Simulation summary

Task: estimate the r2SCAN result for ScFeSi2 (Pbam).
Answer: modulus of rigidity (G) 97 GPa and Young's modulus of elasticity 230 GPa

Q: What does PBEsol give for SrTa4C4 (I4/m, No. 87)?
A: The modulus of rigidity (G) is 109 GPa and the Young's modulus of elasticity is 276 GPa.

Q: What does r2SCAN give for Lu2Al2C3 (R-3m, No. 166)?
A: The modulus of rigidity (G) is 125 GPa and the Young's modulus of elasticity is 294 GPa.

Task: estimate the r2SCAN result for CuAl3O6 (R-3, No. 148).
Answer: modulus of rigidity (G) 145 GPa and Young's modulus of elasticity 362 GPa

Q: What does r2SCAN give for K3Sr5Ge4Ta4O24 (R-3m)?
A: The modulus of rigidity (G) is 95 GPa and the Young's modulus of elasticity is 242 GPa.

Task: estimate the r2SCAN result for Ti3CN2 (I4/mmm, No. 139).
Answer: modulus of rigidity (G) 209 GPa and Young's modulus of elasticity 505 GPa

Q: What does r²SCAN+U give for Ag8Ru8O27 (P-4m2, No. 115)?
A: The modulus of rigidity (G) is 81 GPa and the Young's modulus of elasticity is 206 GPa.

Q: What does r2SCAN give for ScCoC2 (Amm2, No. 38)?
A: The modulus of rigidity (G) is 104 GPa and the Young's modulus of elasticity is 264 GPa.

Task: estimate the r2SCAN result for IrSiTe (Pbca).
Answer: modulus of rigidity (G) 99 GPa and Young's modulus of elasticity 243 GPa

Q: What does r²SCAN+U give for magnesium tellurite (MgTeO3) (Pnma, No. 62)?
A: The modulus of rigidity (G) is 63 GPa and the Young's modulus of elasticity is 155 GPa.

Task: estimate the r²SCAN+U result for Ba8Cu4(AsO4)7(PO4) (Pm, No. 6).
Answer: modulus of rigidity (G) 22 GPa and Young's modulus of elasticity 60 GPa

Task: estimate the r2SCAN result for RbLi2Mn3SbAs2 (P4/nmm).
Answer: modulus of rigidity (G) 23 GPa and Young's modulus of elasticity 55 GPa

Q: What does r²SCAN+rVV10 give for MgSc4In5Te10 (C2/m)?
A: The modulus of rigidity (G) is 25 GPa and the Young's modulus of elasticity is 62 GPa.

Q: What does r2SCAN give for Zn2PN3 (Cmc21, No. 36)?
A: The modulus of rigidity (G) is 105 GPa and the Young's modulus of elasticity is 266 GPa.

Q: What does r2SCAN give for HfPt5Sb2 (I4/mmm)?
A: The modulus of rigidity (G) is 32 GPa and the Young's modulus of elasticity is 81 GPa.

Task: estimate the r2SCAN result for Lu4Hf2C5 (C2/m).
Answer: modulus of rigidity (G) 101 GPa and Young's modulus of elasticity 241 GPa

Q: What does r²SCAN+rVV10 give for LiLa3SiS7 (P63, No. 173)?
A: The modulus of rigidity (G) is 36 GPa and the Young's modulus of elasticity is 93 GPa.

Q: What does r2SCAN give for B2 OsAl?
A: The modulus of rigidity (G) is 134 GPa and the Young's modulus of elasticity is 343 GPa.

Task: estimate the r2SCAN result for Ti3Ge3Sb2As (P4/nmm, No. 129).
Answer: modulus of rigidity (G) 76 GPa and Young's modulus of elasticity 186 GPa

Q: What does r2SCAN give for Ni5CdB4 (C2/m)?
A: The modulus of rigidity (G) is 77 GPa and the Young's modulus of elasticity is 205 GPa.

Task: estimate the r²SCAN+rVV10 result for Gd3Ir2Te (Pmn21, No. 31).
Answer: modulus of rigidity (G) 35 GPa and Young's modulus of elasticity 93 GPa

Q: What does r2SCAN give for FeCoGa6 (Cmmm, No. 65)?
A: The modulus of rigidity (G) is 72 GPa and the Young's modulus of elasticity is 178 GPa.

Q: What does r²SCAN+U give for Sr8Cu4(NO4)(AsO4)7 (Pm, No. 6)?
A: The modulus of rigidity (G) is 22 GPa and the Young's modulus of elasticity is 59 GPa.

Q: What does r2SCAN give for Pt2SiP6 (P21/c, No. 14)?
A: The modulus of rigidity (G) is 113 GPa and the Young's modulus of elasticity is 274 GPa.

Q: What does r2SCAN give for K3ScAs2 (Ibam, No. 72)?
A: The modulus of rigidity (G) is 11 GPa and the Young's modulus of elasticity is 27 GPa.

Q: What does r2SCAN give for Ti20Si5B32 (P-62m, No. 189)?
A: The modulus of rigidity (G) is 201 GPa and the Young's modulus of elasticity is 466 GPa.

Q: What does r2SCAN give for Ta2NiAl3 (P63/mmc, No. 194)?
A: The modulus of rigidity (G) is 131 GPa and the Young's modulus of elasticity is 318 GPa.

Task: estimate the r²SCAN+rVV10 result for Mg2SnP2Te (I-4m2, No. 119).
Answer: modulus of rigidity (G) 20 GPa and Young's modulus of elasticity 53 GPa

Task: estimate the r2SCAN result for FeCo7Cu2Te2 (P3m1, No. 156).
Answer: modulus of rigidity (G) 27 GPa and Young's modulus of elasticity 70 GPa

Task: estimate the r2SCAN result for Ta11O2 (P1).
Answer: modulus of rigidity (G) 79 GPa and Young's modulus of elasticity 213 GPa

Task: estimate the r2SCAN result for NdCo3Si2 (P6/mmm, No. 191).
Answer: modulus of rigidity (G) 109 GPa and Young's modulus of elasticity 271 GPa

Q: What does r2SCAN give for BaAu4In4 (P42/nmc)?
A: The modulus of rigidity (G) is 13 GPa and the Young's modulus of elasticity is 37 GPa.